DFT results

2H-filled V_O in a-InGaZnO4 (cooled at 270 K/ps), mean over sites, E_F = E_CBM, vs. ½O2 and ½H2 by HSE06 (remark: a learned potential made the glass; not checked against measurements) → E_f (q = +2) 2.59 eV, E_f (q = 0) 3.63 eV
RuAl [Pm-3m, No. 221], substrate-free layer, 1.05 nm thick, parallel to the (110) plane, slab of 5 atomic layers, ordered Cl adlayer (7.9 atoms/nm²) on the top surface by PBEsol on rescaled r2SCAN geometries (remark: this method missed its lab check on elements' work functions) → (Φ_top + Φ_bottom)/2 4.73 eV
I atom elimination from CI4 upon gas-phase electron capture to leave the CI3⁻ anion by B2GP-PLYP-D3(BJ)//ωB97X-D3(BJ) (remark: not checked against measurements) → thermodynamic threshold (T = 0 K) -0.71 eV
Cu(111) + adatom, reaction CuCl2* + PMe3(g) → CuCl2(PMe3)* at the added Cu atom (originally bonded to 3 Cu), lateral cell area of 1.37 nm² by r2SCAN+rVV10 (remark: not checked against measurements; a ligand lies nearer to the terrace than to the adatom; a state may be metastable) → ΔE_rxn for the ligand-uptake step -1.76 eV
RuCp2 adsorbed on Ru(0001) by optB88-vdW//rev-vdW-DF2 (remark: the same calculation in rev-vdW-DF2 missed its lab check on binding energies) → ΔG of adsorption at 200 °C and a pressure of 10 Pa, harmonic adsorbate model 0.09 eV, ΔG of adsorption at 300 °C and a pressure of 10 Pa, harmonic adsorbate model 0.33 eV, ΔG of adsorption at 400 °C and a pressure of 10 Pa, harmonic adsorbate model 0.57 eV
rock-salt MgO with 4 Be for Mg in 16 formula units, one quasi-random cell, (111) film clamped to the lattice of TiN, space group P1, pseudocubic axes a ≤ b ≤ c by PBEsol on r2SCAN+rVV10 geometries (remark: not checked against measurements; for one orientation of the dopants) → site-averaged aa component of the O Born effective charge tensor -1.94 e, avg. O Born effective charge (BEC, bb component) -1.95 e, average Born effective charge of O along the c axis -1.94 e
the gas-phase dissociative electron attachment e⁻ + HfCpCl → HfCp⁻ + Cl by CCSD(T)//ωB97X-D3(BJ) (remark: not checked against measurements; a ground state's spin is unsure; spin-contaminated) → thermodynamic threshold (T = 0 K) 4.93 eV
C on S's site beside C on S's site in the same plane in free-standing monolayer 2H-MoS2 by r2SCAN+rVV10 (remark: a lower bound, as the guest's own compounds aren't counted; not checked against measurements) → zero-charge formation energy under molybdenum-rich conditions, with carbon from graphite 4.95 eV, zero-charge formation energy under sulfur-rich conditions, with carbon from graphite 7.72 eV
silicon (100)-(2×1) with a single hydrogen on each dimer atom, etch step (*Si)2(*SiH)SiH + H2(g) → (*Si)(*SiH)SiH2 + *SiH (H2 breaking the Si-Si back bond), lateral cell area of 1.18 nm² by transition-state theory on r2SCAN+rVV10 (remark: this method missed its lab check on barriers) → log10 of the reaction rate per free site (s⁻¹) from the gas at 1 Torr and 25 °C -38.2, log10 of the reaction rate per free site (s⁻¹) from the gas at 1 Torr and 250 °C -20.1, log10 of the reaction rate per free site (s⁻¹) from the gas at 1 Torr and 600 °C -10.4
interstitial O in amorphous Ga-Zn oxide (Ga:Zn = 1:1), at a site where it rests at charge 0 as a peroxide ion, with O bonded to Zn at 2.10 Å, Ga at 2.25 Å, Ga at 2.27 Å, Zn at 2.34 Å, and O bonded to Zn at 1.98 Å, Zn at 2.06 Å, Zn at 2.06 Å by HSE06 (remark: a learned potential made the glass; not checked against measurements, and a related check on crystals missed; the RPA puts such levels lower in energy; one site in one model) → (0/−2) level's depth below the conduction band minimum 1.51 eV
gas-phase dissociative electron attachment e⁻ + CoCp(CO)2 → CoCp(CO)⁻ + CO by r2SCAN-D4//ωB97X-D3(BJ) (remark: not checked against measurements; the double hybrid and the other functionals disagree) → thermodynamic threshold (T = 0 K) 0.89 eV
orthorhombic Ta3N5, Ta-site Ge, 8f Wyckoff site, 6 N neighbours at a mean 2.09 Å, elemental reservoirs by rev-vdW-DF2 with HSE06 band edges (remark: not checked against measurements) → formation energy with the Fermi level at midgap 4.68 eV, favoured charge state with the Fermi energy at the middle of the band gap -1 e
amorphous Ga-Zn-O with Ga:Zn = 2:1, O atom (bonded to 2 Ga and 1 Zn at 1.83 to 2.07 Å), pristine structure from quench run 1 by r2SCAN with semicore states (remark: such values missed their lab check; a learned potential made the glass) → nuclear quadrupole coupling constant C_Q of ¹⁷O 4.29 MHz
two-atom system of uncharged Li and Os in free space, lowest electronic state found, unrestricted calculation by scalar-relativistic r2SCAN → N_α − N_β at R = 0.9 Å 1, N_α − N_β at R = 1 Å 1, N_α − N_β at R = 1.1 Å 1, N_α − N_β at R = 1.2 Å 1, N_α − N_β at R = 1.3 Å 3, N_α − N_β at R = 1.4 Å 3
a-Ga2O3, O atom (bonded to 3 Ga; 2.43 Å from the defect) at an O vacancy (charge +2; the missing O was bonded to 4 Ga; nearest metals Ga at 1.9 Å, Ga at 2.1 Å, Ga at 2.4 Å, Ga at 2.6 Å and Ga at 3.1 Å) by r²SCAN (remark: not checked against measurements; a learned potential made the glass; without the cell's charged background, about 0.2 eV higher per unit of positive charge; with the core hole its sign may differ) → initial-state O 1s core-level binding energy shift relative to the O average in the defect-free film 0.34 eV, ΔE_B(O 1s, initial state) with respect to the same site in the defect-free cell 0.47 eV
RhSi [Pnma, No. 62], atomic site-swapping disorder, LRO parameter 0.76, ordered = 1, random = 0 by PBEsol (remark: the lattice partly rebuilt itself on relaxing; a cell changed shape, which a film might not allow) → minimum interatomic distance r_min for Rh-Rh pairs 2.50 Å, minimum Rh–Si nearest-neighbor distance 2.22 Å, minimum interatomic distance r_min for Si-Si pairs 2.33 Å
(001)-(2×1) surface of Si, clean away from the reaction site, reaction H* + H* → H2(g) (recombinative desorption) at facing atoms of two dimer rows (Ge-H and Ge-H), 2.36 nm² slab cell by transition-state theory on r2SCAN+rVV10 (remark: this method missed its lab check on barriers; a bare dimer is flat rather than buckled in some state; a state with two lone dangling bonds may have a lower, spin-polarized form) → log10[k(400 °C)/s⁻¹] -0.5, log10[k(600 °C)/s⁻¹] 2.8, log10[k(800 °C)/s⁻¹] 4.8, log10[k(1000 °C)/s⁻¹] 6.2
Pca2₁ HfO2, (011) film, +2% biaxial strain, single domain, axis 1 = long axis, axis 3 ∥ P (fluorite reference) by PBEsol (remark: not checked against measurements) → piezoelectric charge constant d33,f of a clamped film, perpendicular to the film plane -2.49 pm/V
ceria (CeO2) [Fm-3m], interstitial W by r²SCAN (remark: the spin is unsure; a lower state may be missing) → unpaired electron number in the q = +6 state 0.0, unpaired electron number in the q = +4 state 2, unpaired electron number in the q = +3 state 1, unpaired electron number in the q = +2 state 0.0, local magnetic moment on the W atom in charge state +4, within its PAW sphere 1.23 μ_B, local magnetic moment on the W atom in charge state +3, within its PAW sphere 0.67 μ_B
4H-SiC [P63mc], B on Si's site next to interstitial H, 4H polytype, charge 0, C3v symmetry, local vibrational mode: the highest of 3, mainly a stretch of C-H by r²SCAN → H→D isotope shift of the defect's harmonic vibrational frequency -830.1 cm^-1, harmonic isotopic frequency ratio ω_H/ω_D (D substituted for the H atom of the defect) 1.371, harmonic wavenumber shift on replacing ¹²C with ¹³C at a neighboring site 1.09 Å from the defect H atom -7.0 cm^-1
wurtzite GaN [P63mc, No. 186], Ga-site Pb, total spin moment of 1 μB in the 0 charge state and 0 μB in the -1 charge state by r²SCAN (remark: one charge would lose its carrier to a band; such values missed their lab check) → 0 K emission peak width (FWHM) for capture of a VBM hole by the -1 charge state 0.43 eV
gas-phase dissociative electron attachment e⁻ + Cu(OEt) → Cu⁻ + OEt by CCSD(T)//ωB97X-D3(BJ) (remark: not checked against measurements; a structure keeps a stray imaginary mode) → thermodynamic threshold (T = 0 K) 1.50 eV
an extra Ru atom in amorphous LaAlO3, charge +4, Fermi level at mid-gap, mean over cells' lowest sites by HSE06 on r2SCAN geometries (remark: not checked against measurements; a learned potential made the glass) → solution energy relative to a free Ru atom -1.70 eV
YRh2Si2 [I4/mmm, No. 139], r2SCAN-optimized geometry by r2SCAN + Boltzmann transport with a constant mean free path (remark: not checked against measurements) → orbital magnetoresistance with the field perpendicular to the current (three-axis average, field × mean free path = 100 T nm) 0.90 %, orbital magnetoresistance with the field perpendicular to the current (three-axis average, field × mean free path = 1000 T nm) 21 %, orbital Δρ_∥/ρ_0 averaged over three axes at Bℓ = 100 T·nm 0.42 %, orbital Δρ_∥/ρ_0 averaged over three axes at Bℓ = 1000 T·nm 12 %
Σ57(445)[1-10] STGB in bcc W by r²SCAN (remark: not checked against measurements) → Griffith work of fracture to the crystal's plain, relaxed surfaces 5.10 J/m2, work of separation of the perfect crystal along the grain boundary planes 7.80 J/m2
gas-phase reaction AlBr3(OMe2) → AlBr3 + Me2O by a collision-limit estimate on ωB97M-V//PBE0-D3(BJ) (remark: not checked against measurements) → log10 k_∞ (s⁻¹), upper bound, 200 °C 3.6, log10 k_∞ (s⁻¹), upper bound, 300 °C 6.1, log10 k_∞ (s⁻¹), upper bound, 400 °C 7.8
single Li atom on free-standing monolayer 1H-WS2 with a V_WS6 vacancy complex (one W and its six S neighbours missing), at the highest point of the minimum-energy path through the sheet by r2SCAN+rVV10 → distance from the sheet's mid-plane 0.00 Å, QTAIM charge of Li 0.87 e, Hirshfeld-partitioned spin magnetization on Li 0.10 μ_B, total magnetization 5 μ_B, minimum Li–W separation 3.09 Å, E_def of the sheet 0.08 eV
amorphous In-Ga-O with In:Ga = 3:1, In atom (neighbours O at 2.08, 2.18, 2.18 and 2.19 Å; H at 1.92 Å; nearest metal In at 3.09 Å; 1.92 Å from the defect) at an O vacancy holding one H (charge +1; as H on metal; the missing O was bonded to 3 In and 1 Ga; nearest metals In at 2.1 Å, In at 2.4 Å, In at 2.5 Å, Ga at 3.2 Å and Ga at 3.4 Å) by HSE06 ΔSCF on r2SCAN geometries (remark: not checked against measurements; a learned potential made the glass; includes a lasting rearrangement of the glass; without the cell's charged background, about 0.2 eV higher per unit of positive charge) → XPS chemical shift ΔE_b of the In 3d level relative to its mean in the defect-free film 0.28 eV
gas-phase dissociative ionization e⁻ + Sn(nBu)Cl3 → SnCl3 + nBu⁺ (rearranged) + 2 e⁻ by PBE0-D3(BJ)//ωB97X-D3(BJ) (remark: not checked against measurements) → thermodynamic threshold (T = 0 K) 9.77 eV
SiCl2CH3(ads) → SiClCH3(ads) + Cl(ads) on NiSi(111) with mixed Ni/Si termination by rev-vdW-DF2 (remark: not checked against measurements) → Δ_rE for separately adsorbed species -0.52 eV
extra Ru atom in organosilicate low-k glass (SiCOH) with one methyl group bonded to each Si, total cell charge +1, mean over cells of the lowest-energy site by r²SCAN (remark: the glass is a bond-switching model) → QTAIM charge of Ru 0.82 e, total magnetization 1.7 μ_B
gaseous Cu(acac), name: (acetylacetonato)copper by ωB97M-V//ωB97X-D3(BJ) → Cu 3d component of the MO emptied upon vertical ionization 53 %, O 2p component of the MO emptied upon vertical ionization 37 %, C 2p component of the MO emptied upon vertical ionization 6 %, RMS radius of the orbital vacated by vertical ionization 1.6 Å